{"formula": "Y₃Rh", "sg": "Pnma", "xc": "r2SCAN", "magnetic moment [μB/atom]": 0.1}
{"formula": "V₃W", "sg": "Cmcm", "xc": "r2SCAN", "magnetic moment [μB/atom]": 0.0}
{"formula": "La₅Sn₂Sb", "sg": "I4/mcm", "xc": "r2SCAN", "magnetic moment [μB/atom]": 0.5}
{"formula": "Fe9Se8", "sg": "P4mm", "xc": "r2SCAN", "magnetic moment [μB/atom]": 0.0}
{"formula": "FeNi₅Al₄", "sg": "P4/mmm", "xc": "r2SCAN", "magnetic moment [μB/atom]": 0.4}
{"formula": "Sc₂Co₅B₄", "sg": "Fmmm", "xc": "r2SCAN", "magnetic moment [μB/atom]": 0.0}
{"formula": "NaTl₂U₃Se₈", "sg": "R3m", "xc": "r2SCAN+rVV10", "magnetic moment [μB/atom]": 0.4}
{"formula": "Cs2RbCuF6", "sg": "Fm-3m", "xc": "r2SCAN", "magnetic moment [μB/atom]": 0.0}
{"formula": "MgMn₃Te₄", "sg": "P4̄m2", "xc": "r2SCAN+rVV10", "magnetic moment [μB/atom]": 0.0}
{"formula": "Sc₆Cu₂Au", "sg": "Immm", "xc": "r2SCAN", "magnetic moment [μB/atom]": 0.1}
{"formula": "NaCuRhF₆", "sg": "P4₂nm", "xc": "r2SCAN", "magnetic moment [μB/atom]": 0.0}
{"formula": "K₂ScTiAs₂O", "sg": "Immm", "xc": "r2SCAN", "magnetic moment [μB/atom]": 0.1}